First-principles data

Task: estimate the hybrid DFT (HSE06) result for Rb3Li3Zn2CdS6 in #22.
Answer: formation energy referenced to the I-4m2 phases of RbLiCdS2 and RbLiZnS2 -1.866 meV/atom